HfSiAs (P4/nmm, tetragonal)
functional: r2SCAN
interband ε2 (3 eV): 18
interband ε2 (5 eV): 15

SrAg9Zn3 (C2/m, monoclinic)
functional: r2SCAN
interband ε2 (0.5 eV): 95
interband ε2 (0.75 eV): 54
interband ε2 (1 eV): 34
interband ε2 (1.25 eV): 28
interband ε2 (1.5 eV): 18
interband ε2 (2 eV): 9.5

BaAgAlSn2 (I-4m2)
functional: r2SCAN
interband ε2 (0.5 eV): 50
interband ε2 (0.75 eV): 27
interband ε2 (1 eV): 19
interband ε2 (1.25 eV): 23
interband ε2 (1.5 eV): 24
interband ε2 (2 eV): 24

TiMn3Ga2C2 (P3m1, trigonal)
functional: r2SCAN
interband ε2 (3 eV): 15
interband ε2 (5 eV): 14

ordered Cu3Ga0.75Al0.25 (P4/mmm, tetragonal)
functional: r2SCAN
interband ε2 (3 eV): 7.8
interband ε2 (5 eV): 6.8

Ba3Pt4Zn4 (I-43m, cubic)
functional: r2SCAN
interband ε2 (0.5 eV): 23
interband ε2 (0.75 eV): 26
interband ε2 (1 eV): 24
interband ε2 (1.25 eV): 14
interband ε2 (1.5 eV): 11
interband ε2 (2 eV): 18

La6SbAs2P3 (C2/m, monoclinic)
functional: r2SCAN+rVV10
interband ε2 (0.5 eV): 9.3
interband ε2 (0.75 eV): 11
interband ε2 (1 eV): 9.9
interband ε2 (1.25 eV): 9.1
interband ε2 (1.5 eV): 8.7
interband ε2 (2 eV): 8.1

CaAg5Ga7 (Imm2)
functional: r2SCAN
interband ε2 (0.5 eV): 136
interband ε2 (0.75 eV): 103
interband ε2 (1 eV): 70
interband ε2 (1.25 eV): 48
interband ε2 (1.5 eV): 41
interband ε2 (2 eV): 24

Ca2Pt7GaP3 (I-4m2, tetragonal)
functional: r2SCAN
interband ε2 (0.5 eV): 35
interband ε2 (0.75 eV): 28
interband ε2 (1 eV): 33
interband ε2 (1.25 eV): 29
interband ε2 (1.5 eV): 34
interband ε2 (2 eV): 23

LaPdAuSn2 (I-4m2, tetragonal)
functional: r2SCAN
interband ε2 (3 eV): 11
interband ε2 (5 eV): 9.0

Ti2MoRu (P4/mmm, tetragonal)
functional: r2SCAN
interband ε2 (3 eV): 22
interband ε2 (5 eV): 14

CaRhIrAl2 (P4/nmm, tetragonal)
functional: r2SCAN
interband ε2 (3 eV): 12
interband ε2 (5 eV): 4.6

Rb2Tl2Te2Se (C2/m, monoclinic)
functional: r2SCAN+rVV10
interband ε2 (0.5 eV): 10
interband ε2 (0.75 eV): 9.3
interband ε2 (1 eV): 11
interband ε2 (1.25 eV): 16
interband ε2 (1.5 eV): 9.9
interband ε2 (2 eV): 3.6

Cu3Ag (P-1, triclinic)
functional: r2SCAN
interband ε2 (0.5 eV): 10
interband ε2 (0.75 eV): 2.7
interband ε2 (1 eV): 1.1
interband ε2 (1.25 eV): 0.56
interband ε2 (1.5 eV): 0.35
interband ε2 (2 eV): 5.7

PdAu2Al2 (Cmc2_1, orthorhombic)
functional: r2SCAN
interband ε2 (0.5 eV): 90
interband ε2 (0.75 eV): 43
interband ε2 (1 eV): 28
interband ε2 (1.25 eV): 22
interband ε2 (1.5 eV): 19
interband ε2 (2 eV): 17

CaPdAu (Imma)
functional: r2SCAN
interband ε2 (3 eV): 7.4
interband ε2 (5 eV): 4.2